With r²SCAN, we obtain for KNaCuCl₃ (space group Cmcm) an electron mass (along a) of 0.38 m_e, an electron mass (along c) of 0.45 m_e and an electron mass (along b) of 0.47 m_e.
With r2SCAN+rVV10, we obtain for NbOIBr (space group C2) an electron mass (along b) of 0.47 m_e, an electron mass (at 2° from c) of 0.82 m_e and an electron mass (at 2° from the normal to the bc plane) of 24 m_e.
Calculations on Ba₃Sc₂MoO₉ (space group P3̄m1) with r²SCAN yield an electron mass (in the ab plane) of 1.2 m_e and an electron mass (along c) of 1.8 m_e.
With r²SCAN, we obtain for Cu₂ZrTeSeS (space group C2/m) an electron mass (along b) of 0.41 m_e, an electron mass (at 3° from the normal to the bc plane) of 1.2 m_e and an electron mass (at 3° from c) of 2.6 m_e.
Calculations on Bi₂FeTiO₆ (space group Pm) with r2SCAN+U yield an electron mass (along c) of 0.36 m_e, an electron mass (along b) of 0.42 m_e and an electron mass (along a) of 0.46 m_e.
With r²SCAN, we obtain for Tl2Re3S6 (space group C2/c) an electron mass (at 22° from c) of 0.89 m_e, an electron mass (at 13° from [101]) of 1.7 m_e and an electron mass (along b) of 5.3 m_e.
Calculations on CsIrTaO₆ (space group Imma) with r²SCAN yield an electron mass (along a) of 0.62 m_e, an electron mass (along c) of 3.4 m_e and an electron mass (along b) of 6.9 m_e.
Calculations on BaMnO₂Br (space group Cmcm) with r2SCAN+U yield an electron mass (along c) of 1.0 m_e and an electron mass (along a) of 6.3 m_e.
With r2SCAN+rVV10, we obtain for LiCuGa₂Te₄ (space group I4̄) an electron mass (in the ab plane) of 0.24 m_e and an electron mass (along c) of 0.30 m_e.
Calculations on CsTlW₂O₈ (space group P3̄m1) with r²SCAN yield an electron mass (in the ab plane) of 6.5 m_e and an electron mass (along c) of 11 m_e.
With r2SCAN+rVV10, we obtain for KTlRuCl₆ (space group C2) an electron mass (along b) of 12 m_e, an electron mass (at 14° from [101]) of 19 m_e and an electron mass (at 3° from [10−1]) of 25 m_e.
Calculations on Cs₂Mg(SO₄)₂·6H₂O (space group P2₁/c) with r²SCAN yield an electron mass (at 19° from c) of 0.49 m_e, an electron mass (at 19° from the normal to the bc plane) of 0.51 m_e and an electron mass (along b) of 0.53 m_e.
With r2SCAN+rVV10, we obtain for Cs₂Ni₃S₄ (space group P6₃/mmc) an electron mass (in the ab plane) of 1.1 m_e and an electron mass (along c) of 2.1 m_e.
With r2SCAN+rVV10, we obtain for Rb₃ScNp₂S₆ (space group C2/m) an electron mass (along b) of 0.34 m_e, an electron mass (at 2° from a) of 0.37 m_e and an electron mass (at 2° from the normal to the ab plane) of 0.82 m_e.
Calculations on Cs₃Ce₂AcS₆ (space group C2/m) with r2SCAN+rVV10 yield an electron mass (at 17° from [101]) of 0.66 m_e, an electron mass (along b) of 0.67 m_e and an electron mass (at 10° from [10−1]) of 0.68 m_e.
Calculations on GdAlCO (space group R3̄m) with r²SCAN yield an electron mass (in the ab plane) of 0.25 m_e and an electron mass (along c) of 3.5 m_e.
Calculations on calcium orthoborate (space group Pnnm) with r²SCAN yield an electron mass (along b) of 0.53 m_e, an electron mass (along c) of 0.55 m_e and an electron mass (along a) of 0.70 m_e.
Calculations on CeUO₄ (space group R3̄m) with r2SCAN+U yield an electron mass (in the ab plane) of 2.7 m_e and an electron mass (along c) of 3.9 m_e.
Calculations on Rb2NaMgCl5 (space group Cmc21) with r2SCAN+rVV10 yield an electron mass (along a) of 0.40 m_e, an electron mass (along b) of 0.45 m_e and an electron mass (along c) of 0.47 m_e.
With r2SCAN+U, we obtain for MnB2O4 (space group C2/c) an electron mass (at 16° from [10−1]) of 6.7 m_e and an electron mass (at 25° from [101]) of 9.5 m_e.
With r2SCAN+U, we obtain for Co₂VO₃(PO₄) (space group Cm) an electron mass (along b) of 5.3 m_e, an electron mass (at 3° from a) of 8.2 m_e and an electron mass (at 3° from the normal to the ab plane) of 39 m_e.
With r2SCAN+U, we obtain for La₃Cr₂CmV₂O₁₂ (space group Pmm2) an electron mass (along a) of 1.4 m_e, an electron mass (along b) of 2.0 m_e and an electron mass (along c) of 23 m_e.
Calculations on TlAl₃S₅ (space group C2/m) with r²SCAN yield an electron mass (along b) of 0.55 m_e, an electron mass (at 6° from c) of 1.2 m_e and an electron mass (at 6° from the normal to the bc plane) of 2.7 m_e.
With r²SCAN, we obtain for LiMnHfS₄ (space group Imma) an electron mass (along a) of 0.59 m_e, an electron mass (along c) of 0.95 m_e and an electron mass (along b) of 2.7 m_e.
With r²SCAN, we obtain for Ga₃O₃N (space group Pm) an electron mass (along b) of 0.26 m_e, an electron mass (at 5° from the normal to the ab plane) of 0.27 m_e and an electron mass (at 5° from a) of 0.28 m_e.
Calculations on ordered Mg₀.₇₅Zn₀.₂₅O (space group Cm) with r²SCAN yield an electron mass (along b) of 0.33 m_e, an electron mass (along a) of 0.34 m_e and an electron mass (normal to the ab plane) of 0.35 m_e.
Calculations on Cm(IO₃)₃ (space group P2₁/c) with r²SCAN yield an electron mass (along b) of 3.5 m_e, an electron mass (at 14° from [101]) of 3.6 m_e and an electron mass (at 20° from [10−1]) of 7.1 m_e.
With r²SCAN, we obtain for CoAuS₂ (space group P2/c) an electron mass (at 22° from [10−1]) of 0.10 m_e, an electron mass (at 14° from [101]) of 0.43 m_e and an electron mass (along b) of 0.48 m_e.
With r2SCAN+U+rVV10, we obtain for HgMn5Br12 (space group C2/m) an electron mass (along a) of 1.6 m_e, an electron mass (along b) of 1.6 m_e and an electron mass (normal to the ab plane) of 26 m_e.
With r²SCAN, we obtain for RbSrAlF₆ (space group Imma) an electron mass (along a) of 0.52 m_e, an electron mass (along b) of 0.56 m_e and an electron mass (along c) of 0.56 m_e.
Calculations on cesium alanate (space group Pnma) with r²SCAN yield an electron mass (along b) of 1.0 m_e, an electron mass (along a) of 1.2 m_e and an electron mass (along c) of 1.2 m_e.
With r2SCAN+rVV10, we obtain for K₂PbCl₈ (space group C2/m) an electron mass (at 24° from the normal to the ab plane) of 1.9 m_e, an electron mass (along b) of 3.8 m_e and an electron mass (along [10−1]) of 16 m_e.